| Compound | Space group | Method | Remark | Enthalpy of formation [eV/atom] | measured |
|---|---|---|---|---|---|
| Mn3Pt4In | I4/mmm | PBEsol | not the ground state | -0.33 | - |
| Hf2TiSe4Te2 | C2/m | r²SCAN-L | doubtful: it includes the strain energy of another functional's geometry | -1.21 | - |
| Cr3Co | Pm-3n | LDA | doubtful | 0.01 | - |
| ordered Hf0.25Zr0.75P | P-3m1 | r²SCAN | - | -1.53 | - |
| W4IrRh3 | Fmm2 | PET-OMat-S (machine-learned potential) | - | -0.21 | - |
| CaO4 | C2/c | r²SCAN | - | -1.08 | - |
| CaPtPdGe2 | I-4m2 | PET-OMat-S (machine-learned potential) | - | -0.73 | - |
| Hg2SnSiAs4 | I-42m | optB88-vdW | doubtful: it includes the strain energy of another functional's geometry | 0.10 | - |
| In2Al4P3Sb3 | P-4m2 | HSE06 | doubtful: it includes the strain energy of another functional's geometry | -0.35 | - |
| ordered Ir2Mg0.5Zn0.5Al | I4/mmm | HSE06 | doubtful: it includes the strain energy of another functional's geometry | -0.82 | - |
| Ta4Nb2C3 | P3m1 | PBEsol | - | -0.63 | - |
| Ga6O | R-3m | PBEsol | - | -0.31 | - |
| Au7Li | I4/mmm | HSE06 | - | -0.17 | - |
| C7H6N2S8 | C2 | MS-B86bl | doubtful: it includes the strain energy of another functional's geometry | 0.25 | - |
| Ti8Ru3Pd | P4/mmm | HSE06 | - | -0.61 | - |
| KGaGeO4 | C2 | PBEsol | - | -1.88 | - |
| MnFe3PtCo | Pmm2 | HSE06 | doubtful: it includes the strain energy of another functional's geometry | 0.04 | - |
| MgMnCu2N | P4/mmm | vdW-DF-cx | doubtful: it includes the strain energy of another functional's geometry | -0.02 | - |
| CdWN2 | P63/mmc | MACE-MPA-0 (machine-learned potential) | doubtful: it relaxed to a cell whose proportions differ from the given one's by over 8% | -0.04 | - |
| BaSi2 | P6/mmm | PBEsol | - | -0.40 | BaSi2 (Pnma): formation enthalpy = -36.6 kcal/mol, or -0.529 eV/atom (298 K) |
| TbPtBi | F-43m | PBEsol | - | -1.00 | - |
| Hf2NbGe2 | P4/mbm | TPSS | - | -0.75 | - |
| LaZnAl2Sn | I4mm | r²SCAN+D3(BJ) | doubtful: it includes the strain energy of another functional's geometry | -0.42 | - |
| AgAlTiSe4 | I-4 | HSE06 | - | -0.87 | - |
| Hf4GaGeC2 | P-6m2 | OFR2 | - | -0.89 | - |
| Hg4S2SeTe | P-4m2 | revTPSS | - | -0.09 | - |
| NaBe4As3 | R-3m | RPA@r²SCAN | - | -0.32 | - |
| CsInSe2 | C2/c | HSE06 | doubtful: it includes the strain energy of another functional's geometry | -1.05 | - |
| Ta2CrZn | P4/mmm | HSE06 | - | 0.16 | - |
| Ta2CoNiSi4 | Pm | RPA@r²SCAN | - | -0.29 | - |
| LiTiPt2 | P4/mmm | HSE06 | doubtful: it includes the strain energy of another functional's geometry | -0.95 | - |
| TaZrCoSi2 | C2/m | PBEsol | - | -0.84 | - |